Relaxed structures from a DFT study of these cases:
- a P vacancy with added F near the interface of Al2O3 on In-terminated InP(001)
- a P vacancy near the interface of Al2O3 on In-terminated InP(001)

They can include metastable forms and reference structures, such as a clean host or a free molecule. Learned potentials proposed many of the starting structures, and made any amorphous part.

A periodic cell (Al58FH2In56O98P47, charge +2), relaxed in r2SCAN:
262
Lattice="11.8136 0 0 0 11.8136 0 0.3338 0.4991 31.6408" pbc="T T T"
In 6.455 5.704 -0.003
In 0.505 0.136 0.061
In 8.984 3.044 0.148
O 7.899 10.858 0.102
In 2.752 3.298 0.204
In 11.509 6.28 0.161
In 6.062 0.032 0.417
In 8.917 9.222 0.89
In 2.93 9.075 0.994
P 4.519 4.735 1.539
P 7.412 1.763 1.701
P 10.29 4.632 1.696
P 1.548 1.704 1.816
P 1.359 7.389 1.843
P 7.315 7.474 1.761
P 10.646 10.764 1.852
P 4.554 10.621 2.033
In 5.893 3.258 3.13
In 8.965 0.285 3.186
In 11.82 3.177 3.175
In 3.067 6.049 3.205
In 8.846 6.076 3.238
In 0.043 9.089 3.298
In 2.975 0.311 3.371
In 5.975 8.968 3.357
P 10.372 1.746 4.746
P 4.546 1.753 4.74
P 1.552 4.59 4.685
P 7.384 4.617 4.734
P 10.364 7.555 4.712
P 7.507 10.544 4.682
P 4.427 7.554 4.782
P 1.555 10.533 4.785
In 0.078 6.092 6.143
In 6.001 0.194 6.153
In 11.843 0.215 6.175
In 3.006 3.15 6.204
In 8.882 3.173 6.208
In 5.95 6.096 6.216
In 8.928 9.057 6.187
In 3.006 9.069 6.252
P 1.536 1.654 7.687
P 7.444 1.659 7.697
P 4.476 4.618 7.701
P 10.403 4.637 7.667
P 1.518 7.565 7.688
P 7.438 7.591 7.684
P 4.519 10.547 7.686
P 10.397 10.53 7.683
In 3.01 0.173 9.149
In 8.919 0.177 9.149
In 5.957 3.136 9.141
In 11.863 3.138 9.122
In 3.008 6.1 9.139
In 8.938 6.119 9.125
In 11.853 9.037 9.14
In 5.965 9.057 9.158
P 10.418 1.645 10.639
P 4.482 1.662 10.638
P 1.506 4.641 10.621
P 7.453 4.638 10.61
P 4.498 7.543 10.645
P 1.53 10.482 10.649
P 10.406 7.561 10.668
P 7.453 10.513 10.655
In 2.996 3.175 12.033
In 8.928 3.154 12.036
In 5.985 0.204 12.087
In 6.008 6.103 12.112
In 11.884 6.089 12.133
In 2.969 8.955 12.094
In 8.912 9.021 12.113
In 11.857 11.941 12.107
P 1.55 1.69 13.549
P 7.483 1.712 13.55
P 4.471 10.468 13.472
P 4.516 4.568 13.556
P 10.387 4.613 13.632
P 10.36 10.484 13.635
P 1.524 7.504 13.731
P 7.497 7.532 13.662
In 11.583 2.817 14.906
In 3.047 11.966 14.905
In 5.985 3.125 15.044
In 5.982 9.11 14.976
In 8.88 12.023 15.048
In 3.168 6.053 15.052
In 11.807 9.013 15.142
In 8.883 5.976 15.178
P 4.682 1.404 16.402
P 1.419 10.725 16.413
F 2.392 4.523 16.472
P 4.611 7.547 16.516
P 7.242 10.739 16.478
P 10.347 1.581 16.702
P 7.373 4.549 16.678
P 10.432 7.415 16.72
In 2.935 9.057 17.494
In 8.802 9.141 17.585
In 3.142 2.831 17.656
In 6.337 6.44 18.037
In 0.35 0.464 18.204
In 8.812 3.016 18.196
O 1.399 7.963 18.421
In 6.042 0.358 18.502
O 1.401 2.252 18.611
O 7.286 8.143 18.648
In 11.817 6.462 18.696
O 7.777 1.419 19.145
O 4.452 3.367 19.128
H 9.675 4.134 19.201
O 2.663 10.17 19.308
O 8.605 10.288 19.368
O 4.236 0.733 19.71
O 3.406 6.054 19.652
O 0.609 4.762 19.835
Al 1.28 9.082 19.784
O 5.618 10.323 19.818
Al 4.578 4.856 20.011
O 6.086 5.816 20.014
Al 7.119 9.348 19.964
O 11.371 9.387 20.022
O 11.543 11.851 20.113
Al 1.048 3.061 20.151
Al 3.941 10.896 20.334
Al 10.07 10.74 20.355
Al 4.337 2.264 20.746
O 11.559 6.995 20.728
Al 7.925 1.449 20.969
O 11.372 2.565 20.955
O 6.207 2.199 21.099
O 2.522 2.999 21.139
Al 3.046 6.834 21.133
O 2.187 8.337 21.11
O 9.506 0.509 21.33
Al 0.37 5.538 21.439
O 7.098 8.278 21.411
O 4.687 4.016 21.581
Al 6.155 6.744 21.58
Al 10.881 8.434 21.584
O 9.488 9.633 21.639
O 8.482 3.103 21.671
Al 11.339 0.901 21.851
O 3.142 10.655 21.979
Al 10.203 3.307 22.126
Al 6.647 3.696 22.129
O 2.046 5.668 22.092
O 4.484 6.93 22.143
O 7.26 11.963 22.111
O 4.221 1.175 22.311
O 10.842 4.934 22.422
O 1.221 0.942 22.541
Al 2.997 4.098 22.575
O 6.852 5.455 22.579
Al 2.119 9.27 22.645
O 9.794 7.462 22.686
Al 8.39 8.618 22.724
O 0.299 9.112 22.703
Al 5.899 1.066 22.808
Al 8.911 11.529 23.016
Al 2.81 12.131 23.012
O 10.803 11.495 23.217
O 10.934 2.28 23.379
O 6.434 2.675 23.556
O 1.546 3.752 23.739
Al 10.16 6.079 23.694
O 2.835 8.119 23.798
O 4.084 4.755 23.863
O 8.477 10.019 23.896
Al 1.019 2.055 23.968
Al 3.761 6.573 24.008
O 7.54 7.728 24.042
Al 11.741 10.277 24.016
O 8.753 1.15 24.127
O 1.771 10.377 24.238
Al 7.129 6.043 24.285
O 2.748 1.259 24.537
O 8.85 5.218 24.457
O 6.083 0.431 24.563
O 11.671 6.386 24.588
Al 7.249 1.748 24.802
Al 1.118 5.119 24.881
O 5.273 6.854 24.864
Al 10.224 1.64 25.085
Al 2.369 9.004 25.269
Al 8.123 8.971 25.322
O 12.012 1.427 25.393
Al 4.97 4.525 25.382
O 6.706 4.749 25.421
O 2.559 5.964 25.386
O 10.952 9.586 25.419
O 6.317 9.574 25.593
O 9.409 7.597 25.748
O 10.156 3.327 25.94
Al 8.447 4.136 25.896
Al 11.328 7.79 25.887
Al 6.027 11.247 26.046
Al 3.643 1.388 26.072
O 4.566 2.944 26.122
Al 5.374 8.173 26.073
O 7.761 2.504 26.247
O 0.995 4.273 26.445
O 1.208 8.336 26.385
O 3.698 8.757 26.371
O 9.677 0.47 26.462
O 4.511 11.797 26.729
O 8.553 9.726 26.919
Al 10.222 10.533 26.903
Al 0.703 0.982 26.992
O 4.461 5.309 27
Al 11.353 3.598 27.234
Al 2.584 5.078 27.153
O 11.068 6.537 27.19
Al 9.301 6.644 27.236
O 6.548 7.444 27.237
O 12.022 11.18 27.237
O 2.344 1.438 27.307
O 8.624 5.043 27.436
O 6.887 12.091 27.388
Al 8.381 1.283 27.582
Al 2.57 8.083 27.756
Al 4.787 3.633 27.891
O 11.487 1.999 28.03
O 1.898 6.422 28.104
Al 5.537 6.314 28.259
Al 7.641 8.851 28.275
O 3.044 3.785 28.372
O 10.789 9.424 28.42
O 4.138 7.533 28.529
Al 5.356 12.151 28.532
O 4.857 2.057 28.609
O 6.14 4.613 28.63
Al 12.059 6.133 28.555
O 6.07 9.676 28.628
O 8.828 7.469 28.664
O 8.563 2.668 28.754
O 11.639 4.431 28.814
Al 0.387 10.368 28.771
Al 3.038 1.912 28.941
Al 7.87 4.245 28.907
O 1.978 9.521 28.851
O 9.193 12.103 29.005
O 3.661 11.938 29.335
Al 10.624 1.228 29.411
Al 5.152 8.543 29.57
Al 10.004 8.392 29.684
O 11.463 7.115 29.806
O 8.461 9.533 29.785
O 6.107 7.081 29.921
O 11.77 11.718 29.891
Al 3.001 10.494 29.971
Al 8.032 11.204 29.991
O 6.432 12.023 30.007
O 1.717 2.155 30.145
Al 0.543 3.495 30.17
O 8.112 4.824 30.612
O 10.891 2.482 30.722
O 4.149 9.36 30.711
H 4.28 2.988 30.857
O 1.265 4.741 31.19
O 10.367 8.424 31.44
O 2.095 10.827 31.433

A periodic cell (Al58FH2In56O98P47, charge +2), relaxed in r2SCAN:
262
Lattice="11.8136 0 0 0 11.8136 0 0.3338 0.4991 31.6408" pbc="T T T"
In 0.517 0.146 0.06
In 8.986 3.06 0.139
O 7.901 10.864 0.108
In 2.758 3.323 0.211
In 11.507 6.304 0.161
In 6.068 0.047 0.422
In 8.93 9.242 0.904
In 2.941 9.089 0.99
P 4.518 4.771 1.542
P 7.411 1.79 1.698
P 10.286 4.657 1.692
P 1.547 1.731 1.818
P 1.356 7.418 1.843
P 7.314 7.501 1.761
P 10.651 10.797 1.855
P 4.55 10.648 2.034
In 5.895 3.292 3.127
In 8.967 0.323 3.188
In 11.822 3.214 3.175
In 3.067 6.086 3.208
In 8.847 6.107 3.239
In 0.05 9.125 3.301
In 2.978 0.345 3.374
In 5.978 9.003 3.358
P 4.544 1.795 4.741
P 10.365 1.793 4.747
P 1.544 4.641 4.688
P 7.379 4.658 4.736
P 10.361 7.6 4.711
P 7.503 10.589 4.682
P 4.42 7.6 4.784
P 1.552 10.577 4.79
In 6.005 0.246 6.159
In 11.841 0.268 6.175
In 3.005 3.203 6.199
In 8.879 3.223 6.214
In 0.075 6.149 6.152
In 5.946 6.144 6.215
In 8.929 9.108 6.188
In 3.006 9.12 6.26
P 1.524 1.723 7.679
P 7.438 1.717 7.709
P 4.472 4.67 7.702
P 10.395 4.696 7.671
P 1.508 7.634 7.703
P 7.43 7.647 7.679
P 4.513 10.61 7.69
P 10.387 10.594 7.684
In 3.01 0.26 9.14
In 11.853 3.199 9.13
In 2.996 6.15 9.135
In 8.928 6.181 9.126
In 8.925 0.245 9.163
In 5.951 3.198 9.155
In 5.966 9.119 9.154
In 11.85 9.127 9.156
P 1.5 4.699 10.628
P 7.464 4.685 10.62
P 4.492 7.597 10.63
P 4.462 1.74 10.658
P 10.411 1.721 10.662
P 10.391 7.637 10.658
P 1.497 10.633 10.652
P 7.438 10.589 10.654
In 2.967 9.084 12.002
In 5.981 0.287 12.094
In 2.95 3.219 12.072
In 8.941 3.222 12.09
In 11.841 6.135 12.116
In 6.015 6.158 12.093
In 8.908 9.106 12.105
In 11.873 0.291 12.193
P 4.457 10.533 13.451
P 7.448 1.799 13.581
P 4.501 4.622 13.575
P 7.486 7.6 13.635
P 1.468 7.672 13.613
P 10.357 10.576 13.619
P 1.5 1.881 13.705
P 10.396 4.676 13.659
In 3.26 6.397 14.778
In 5.998 9.191 14.943
In 3.004 12.025 14.867
In 8.933 0.336 15.034
In 5.967 3.212 15.124
In 11.746 9.069 15.142
In 8.899 6.075 15.154
In 11.739 3.243 15.274
P 4.819 1.267 16.344
P 7.4 10.692 16.427
P 1.38 10.773 16.394
P 4.629 7.623 16.493
P 10.339 1.687 16.721
P 7.418 4.604 16.684
F 0.708 4.75 16.676
P 10.471 7.417 16.718
In 2.893 9.086 17.426
In 8.86 9.079 17.637
In 6.317 6.434 18.033
In 3.338 2.008 18.079
In 0.198 0.412 18.209
In 8.809 3.047 18.254
O 1.433 7.871 18.326
In 0.231 6.184 18.449
In 6.268 11.987 18.414
O 7.251 8.149 18.64
O 1.408 2.053 18.715
O 7.791 1.41 19.176
O 4.495 3.259 19.189
H 9.601 4.172 19.302
O 2.624 10.099 19.279
O 8.547 10.303 19.373
O 3.387 5.972 19.632
O 4.119 0.725 19.691
Al 1.237 8.94 19.719
O 0.637 4.638 19.815
O 5.607 10.344 19.804
O 11.342 9.342 19.939
Al 4.569 4.781 19.997
O 6.059 5.781 19.998
Al 7.096 9.321 19.979
O 11.504 11.791 20.143
Al 1.063 2.96 20.194
Al 3.884 10.857 20.298
Al 10.045 10.693 20.362
O 11.617 6.946 20.582
Al 4.364 2.228 20.835
Al 7.913 1.406 21
O 11.359 2.501 20.964
O 6.203 2.136 21.148
Al 3.037 6.768 21.109
O 2.186 8.273 21.062
O 2.54 2.935 21.183
O 9.478 0.462 21.354
Al 0.362 5.502 21.357
O 7.071 8.24 21.408
Al 10.881 8.339 21.486
O 4.696 3.985 21.605
Al 6.137 6.697 21.569
O 9.485 9.533 21.583
O 8.472 3.061 21.696
Al 11.321 0.847 21.857
O 3.114 10.605 21.941
Al 10.203 3.267 22.125
O 2.027 5.615 22.067
O 4.467 6.883 22.128
O 7.251 11.911 22.144
Al 6.644 3.656 22.156
O 4.227 1.081 22.328
O 10.858 4.895 22.379
O 1.208 0.9 22.546
Al 2.983 4.074 22.589
O 6.85 5.421 22.573
O 9.8 7.383 22.622
O 0.277 9.055 22.641
Al 2.096 9.212 22.588
Al 8.408 8.563 22.7
Al 5.899 1.01 22.851
Al 8.895 11.513 23.043
Al 2.784 12.053 23.026
O 10.787 11.451 23.211
O 10.924 2.251 23.392
O 6.418 2.64 23.586
Al 10.174 6.024 23.656
O 1.546 3.717 23.753
O 2.817 8.083 23.765
O 4.076 4.731 23.87
O 8.499 9.971 23.869
Al 1.018 2.02 23.969
Al 3.758 6.55 23.999
O 7.557 7.695 24.027
Al 11.722 10.211 23.968
O 8.746 1.127 24.153
O 1.757 10.341 24.183
Al 7.14 6.016 24.272
O 8.858 5.184 24.439
O 2.747 1.209 24.541
O 6.09 0.4 24.598
O 11.661 6.352 24.581
Al 7.243 1.727 24.836
O 5.273 6.843 24.845
Al 1.115 5.095 24.878
Al 10.224 1.631 25.1
Al 2.36 8.975 25.232
Al 8.128 8.944 25.306
O 12.012 1.418 25.401
Al 4.974 4.5 25.381
O 6.71 4.735 25.416
O 2.551 5.953 25.379
O 10.954 9.556 25.4
O 6.324 9.553 25.58
O 9.404 7.579 25.749
Al 8.453 4.125 25.898
Al 11.322 7.761 25.873
O 10.158 3.317 25.951
Al 3.645 1.362 26.075
O 4.57 2.921 26.125
Al 5.372 8.156 26.056
Al 6.037 11.215 26.079
O 7.765 2.498 26.266
O 3.692 8.747 26.337
O 0.997 4.263 26.449
O 1.204 8.318 26.361
O 9.681 0.461 26.477
O 4.518 11.78 26.749
O 8.553 9.719 26.9
Al 10.228 10.517 26.887
Al 0.705 0.97 26.997
O 4.459 5.296 26.989
Al 2.581 5.072 27.149
Al 11.358 3.59 27.241
O 11.065 6.527 27.191
Al 9.298 6.638 27.24
O 6.545 7.434 27.226
O 12.027 11.164 27.226
O 2.347 1.426 27.31
O 8.62 5.039 27.435
O 6.895 12.083 27.405
Al 8.386 1.28 27.602
Al 2.565 8.08 27.733
Al 4.784 3.624 27.892
O 11.492 1.991 28.036
O 1.895 6.42 28.099
Al 5.534 6.31 28.249
Al 7.635 8.853 28.26
O 3.042 3.779 28.369
O 10.782 9.424 28.414
O 4.135 7.534 28.504
Al 5.353 12.145 28.542
O 4.858 2.054 28.62
O 6.135 4.611 28.629
Al 12.057 6.131 28.559
O 6.057 9.676 28.599
O 8.821 7.471 28.661
O 8.557 2.672 28.769
O 11.642 4.428 28.819
O 1.975 9.515 28.839
Al 0.384 10.363 28.766
Al 3.037 1.908 28.942
Al 7.864 4.249 28.909
O 9.196 12.113 29.026
O 3.656 11.937 29.342
Al 10.635 1.226 29.421
Al 5.144 8.545 29.55
Al 9.993 8.399 29.68
O 11.451 7.115 29.804
O 8.447 9.537 29.772
O 6.098 7.086 29.91
O 11.78 11.715 29.887
Al 2.994 10.49 29.965
Al 8.032 11.208 29.998
O 6.427 12.012 30.017
O 1.721 2.157 30.15
Al 0.55 3.5 30.177
O 8.109 4.841 30.609
O 10.899 2.485 30.729
O 4.146 9.357 30.701
H 4.286 3.014 30.864
O 1.269 4.753 31.19
O 10.37 8.452 31.432
O 2.092 10.827 31.429
In 6.789 6.226 31.633

A periodic cell (Al58FH2In56O98P47, charge +1, net moment 1 μB), relaxed in r2SCAN:
262
Lattice="11.8136 0 0 0 11.8136 0 0.3338 0.4991 31.6408" pbc="T T T"
In 0.512 0.137 0.065
In 8.982 3.05 0.14
O 7.881 10.856 0.119
In 2.756 3.307 0.22
In 11.512 6.283 0.163
In 6.049 0.046 0.42
In 8.914 9.224 0.892
In 2.923 9.08 0.984
P 4.5 4.771 1.527
P 7.388 1.793 1.684
P 10.265 4.654 1.685
P 7.287 7.497 1.746
P 1.523 1.725 1.814
P 1.337 7.416 1.837
P 10.628 10.791 1.835
P 4.521 10.651 2.02
In 5.866 3.289 3.117
In 8.938 0.316 3.166
In 11.79 3.205 3.165
In 3.039 6.078 3.197
In 8.817 6.104 3.228
In 5.945 9 3.34
In 11.832 9.122 3.288
In 2.945 0.337 3.371
P 7.466 10.59 4.649
P 4.504 1.801 4.719
P 10.325 1.791 4.721
P 1.505 4.638 4.661
P 7.341 4.66 4.715
P 10.322 7.602 4.686
P 4.383 7.6 4.756
P 1.51 10.576 4.775
In 5.961 0.242 6.129
In 11.843 6.142 6.126
In 11.792 0.269 6.157
In 2.958 3.205 6.181
In 8.839 3.221 6.193
In 5.899 6.143 6.195
In 2.958 9.108 6.24
In 8.882 9.109 6.163
P 1.469 1.732 7.646
P 10.342 4.704 7.638
P 7.372 7.658 7.64
P 4.462 10.609 7.644
P 10.326 10.602 7.647
P 7.386 1.72 7.663
P 4.411 4.683 7.67
P 1.455 7.621 7.665
In 8.852 0.246 9.135
In 2.949 0.252 9.097
In 5.892 3.198 9.109
In 11.801 3.212 9.107
In 2.939 6.157 9.128
In 8.863 6.189 9.093
In 5.899 9.12 9.127
In 11.786 9.116 9.105
P 4.419 1.723 10.587
P 10.33 1.74 10.601
P 1.449 4.698 10.606
P 7.357 4.723 10.557
P 4.414 7.632 10.603
P 10.304 7.666 10.603
P 1.446 10.603 10.573
P 7.358 10.595 10.616
In 2.935 3.2 12.022
In 8.828 3.248 12.007
In 2.899 9.108 12.02
In 11.783 0.238 12.073
In 5.884 0.262 12.08
In 5.915 6.182 12.08
In 11.791 6.194 12.056
In 8.808 9.109 12.089
P 1.488 1.728 13.524
P 7.354 1.815 13.5
P 4.435 4.637 13.52
P 10.248 4.762 13.503
P 4.366 10.562 13.492
P 7.368 7.628 13.613
P 1.387 7.722 13.565
P 10.257 10.615 13.55
In 11.723 3.209 14.82
In 2.941 6.18 14.808
In 8.812 0.35 14.99
In 5.873 9.178 14.995
In 2.931 12.023 14.989
In 5.888 3.202 15.065
In 8.893 6.201 15.143
In 11.557 9.042 15.082
F 1.355 4.755 15.418
P 4.577 1.49 16.443
P 1.256 10.693 16.417
P 10.298 1.86 16.45
P 4.47 7.51 16.463
P 7.21 10.815 16.457
P 7.419 4.591 16.599
P 10.441 7.476 16.714
In 2.779 8.998 17.518
In 8.793 9.158 17.499
In 3.07 2.954 17.734
In 6.333 6.438 17.954
In 8.824 3.021 18.206
In 1.911 5.445 18.285
O 1.471 7.509 18.349
In 6.046 0.368 18.466
O 7.244 8.147 18.565
In 1.178 11.671 18.783
O 1.572 1.902 18.858
O 7.785 1.406 19.154
O 4.54 3.268 19.207
O 2.786 10.301 19.179
H 9.571 4.059 19.351
O 8.629 10.228 19.368
O 3.477 5.934 19.72
O 4.329 0.682 19.774
Al 0.81 8.132 19.83
O 5.672 10.26 19.842
O 0.811 4.55 19.931
O 11.239 9.182 19.943
Al 7.153 9.296 19.922
O 6.138 5.813 19.981
Al 4.729 4.752 20.059
Al 1.143 2.839 20.291
Al 4.039 10.832 20.335
O 11.652 11.626 20.328
Al 10.09 10.643 20.351
Al 4.403 2.186 20.805
O 11.768 6.99 20.881
Al 7.963 1.386 20.976
O 11.41 2.433 21.009
O 2.239 8.269 20.952
O 6.258 2.135 21.171
Al 3.131 6.795 21.201
O 9.541 0.449 21.327
O 2.634 2.883 21.266
Al 0.458 5.436 21.406
O 7.17 8.233 21.387
O 4.783 3.984 21.645
Al 6.246 6.701 21.559
Al 10.844 8.376 21.642
O 8.524 3.036 21.72
O 9.518 9.627 21.71
Al 11.367 0.787 21.896
O 3.171 10.596 21.939
Al 10.251 3.227 22.134
O 2.142 5.612 22.123
O 4.583 6.903 22.141
O 7.308 11.909 22.15
Al 6.72 3.635 22.178
O 4.277 1.073 22.377
O 10.893 4.87 22.378
Al 2.12 9.224 22.503
O 1.254 0.882 22.587
Al 3.07 4.041 22.625
O 6.926 5.415 22.578
O 9.769 7.393 22.681
Al 8.387 8.597 22.743
O 0.315 9.102 22.671
Al 5.955 1.014 22.849
Al 8.938 11.482 23.031
Al 2.84 12.038 23.057
O 10.816 11.476 23.291
O 10.974 2.261 23.435
O 6.47 2.64 23.614
Al 10.205 5.997 23.644
O 2.831 8.069 23.697
O 1.588 3.718 23.767
O 4.128 4.726 23.904
O 8.486 9.985 23.927
Al 1.06 2.017 23.992
Al 3.78 6.538 24.021
Al 11.789 10.252 24.014
O 7.541 7.705 24.055
O 8.79 1.112 24.154
O 1.823 10.361 24.186
Al 7.185 6.01 24.281
O 8.896 5.184 24.458
O 6.132 0.394 24.609
O 2.782 1.219 24.568
O 11.682 6.347 24.575
Al 7.295 1.708 24.842
Al 1.144 5.095 24.881
O 5.281 6.834 24.879
Al 10.264 1.613 25.098
Al 2.392 8.957 25.183
Al 8.131 8.945 25.342
O 12.052 1.416 25.428
Al 5.022 4.505 25.407
O 6.753 4.745 25.441
O 2.573 5.964 25.383
O 10.983 9.561 25.412
O 6.336 9.554 25.618
O 9.416 7.59 25.765
Al 8.49 4.117 25.91
Al 11.338 7.763 25.865
O 10.187 3.309 25.963
Al 3.674 1.372 26.095
Al 5.39 8.152 26.075
Al 6.061 11.223 26.088
O 4.601 2.929 26.151
O 7.794 2.493 26.276
O 1.232 8.313 26.324
O 3.707 8.748 26.307
O 9.707 0.459 26.494
O 1.026 4.269 26.457
O 4.544 11.788 26.769
O 8.573 9.721 26.929
Al 10.248 10.516 26.896
Al 0.735 0.969 27.021
O 4.481 5.3 27.006
Al 11.387 3.586 27.244
Al 2.605 5.077 27.159
O 11.089 6.536 27.19
Al 9.321 6.641 27.249
O 6.577 7.435 27.24
O 12.05 11.164 27.236
O 2.374 1.433 27.333
O 8.654 5.037 27.446
O 6.917 12.085 27.419
Al 8.409 1.279 27.609
Al 2.581 8.092 27.705
Al 4.804 3.627 27.91
O 11.517 1.994 28.052
O 1.916 6.433 28.095
Al 5.556 6.31 28.252
Al 7.659 8.849 28.281
O 3.063 3.791 28.389
O 10.803 9.421 28.426
O 4.159 7.553 28.474
Al 5.369 12.153 28.547
O 4.875 2.06 28.641
O 6.161 4.61 28.631
Al 12.08 6.137 28.558
O 6.087 9.673 28.629
O 8.843 7.465 28.677
O 8.587 2.671 28.78
O 11.662 4.434 28.818
O 1.995 9.518 28.824
Al 0.401 10.364 28.775
Al 7.889 4.249 28.912
Al 3.057 1.915 28.966
O 9.203 12.111 29.041
Al 10.639 1.231 29.426
O 3.674 11.94 29.357
Al 5.153 8.542 29.554
Al 10.017 8.394 29.691
O 11.477 7.119 29.806
O 8.473 9.535 29.791
O 6.09 7.074 29.915
O 11.785 11.718 29.889
Al 3.006 10.487 29.96
Al 8.034 11.205 30.006
O 6.434 12.017 30.018
O 1.728 2.16 30.156
Al 0.555 3.499 30.18
O 8.118 4.842 30.61
O 10.904 2.488 30.733
O 4.146 9.346 30.7
H 4.281 2.967 30.889
O 1.272 4.752 31.193
O 10.373 8.429 31.445
O 2.082 10.814 31.411
In 6.786 6.213 31.635
